Computed values

Task: estimate the GGA-PBEsol result for PbZrO3 (No. 38) (ε_biax = -0.5% in the (010) plane).
Answer: calculated band gap 2.57 eV

Q: What does rigid-ion Morse (force field) give for BaCaTi2O6 (P4/mmm) (+1.5% biaxial strain in the (001) plane)?
A: The volume is 12.3 Å³/atom.

Q: What does GGA-PBEsol give for In3AlO6 (R3) (-2.4% uniaxial strain along [0001])?
A: The calculated band gap is 1.56 eV.

Q: What does PET-OMAD-S (machine-learned potential) give for Si3C2Ge (No. 156) (pressurized to 2 GPa)?
A: The volume is 12.8 Å³/atom.

Q: What does HSE06@PBE give for CdZnSi2O6 (R3)?
A: The calculated smallest direct gap is 4.900 eV.

Task: estimate the PET-OMAD-S (machine-learned potential) result for Hf3TaTi2N6 (C2/m).
Answer: volume 10.6 Å³/atom

Q: What does GGA-PBEsol give for a two-dimensional (2D) nanosheet of HgI2?
A: The ionization energy is 6.04 eV.

Q: What does r2SCAN meta-GGA give for tetragonal SiS2 (No. 122) (-3% axial strain in the [100] direction)?
A: The energy relative to the unstrained cell is 2.280 meV/atom and the uniaxial stress, positive in tension is -1.080 GPa.

Q: What does GGA-PBE give for Ga5PAs2Sb2 (No. 160) (pressurized to 4.5 GPa) (remark: doubtful)?
A: The density of states within about 0.2 eV of the Fermi level is 0.024 states/eV per atom.

Task: estimate the HSE06@PBE result for a two-dimensional (2D) nanosheet of Ba2SnGeSe4 (in the Ba2SnGeS4 lattice) (remark: doubtful).
Answer: electron affinity 2.46 eV

Task: estimate the MACE-MPA-0 (machine-learned potential) result for 1T-VSe2 (No. 164) (remark: doubtful: it includes the strain energy of another functional's geometry).
Answer: formation energy -0.70 eV/atom

Q: What does PBE0 give for CdHgS2 (No. 31)?
A: The calculated band gap is 1.73 eV.

Q: What does DFT-LDA give for PbZrO2Se (P4/mmm)?
A: The lowest optical phonon at the zone centre (negative if imaginary) is -205.0 cm⁻¹.

Q: What does GGA-PBEsol give for Li2CuNbO4 (No. 187)?
A: The density of states within about 0.2 eV of the Fermi level is 0.260 states/eV per atom.

Q: What does SevenNet-l3i5 (machine-learned potential) give for Ba3ZrHf2O9 (No. 123)?
A: The lowest optical phonon at the zone centre (negative if imaginary) is 64.11 cm⁻¹.

Q: What does GGA-PBEsol give for Fe2MnAlO6 (No. 123) (pressurized to 8 GPa)?
A: The volume is 9.3 Å³/atom.

Q: What does GGA-PBE give for GdScTe2 (R-3m) (+1.6% uniaxial strain along [1-100], other dimensions held)?
A: The net magnetic moment is 1.68 μB/atom.

Task: estimate the PET-OMat-S (machine-learned potential) result for W5Mo2N7 (No. 187) (+2% axial strain in the [0001] direction).
Answer: volume 10.4 Å³/atom

Q: What does DFT-LDA give for BiSb (No. 160) (+1.5% axial strain in the [0001] direction)?
A: The volume is 31.6 Å³/atom.

Q: What does r2SCAN+D3(BJ) give for YPaO4 (No. 141) ((001) in-plane biaxial strain of +4.5%, no out-of-plane cell relaxation)?
A: The static dielectric constant is 34.0.

Task: estimate the PBE+D3 result for Bi4Se3Te3 (No. 6) ((001) in-plane biaxial strain of +1.5%, no out-of-plane cell relaxation) (remark: doubtful: the k-points may have missed a band edge, or a crossing of bands).
Answer: mean electron effective mass 0.13 m_e

Q: What does GGA-PBE give for InB2N2P (No. 44) (remark: doubtful: it includes the strain energy of another functional's geometry)?
A: The formation energy is -0.57 eV/atom.

Task: estimate the PET-OMat-S (machine-learned potential) result for cubic Ag2O (Pn-3m).
Answer: elastic constant C11 69.49 GPa, elastic constant C12 74.29 GPa and elastic constant C44 3.35 GPa

Task: estimate the MACE-MPA-0 (machine-learned potential) result for alpha-Si3N4 ((0001) in-plane biaxial strain of -2.25%, no out-of-plane cell relaxation).
Answer: energy relative to the unstrained cell 18.66 meV/atom and mean in-plane stress, positive in tension -12.95 GPa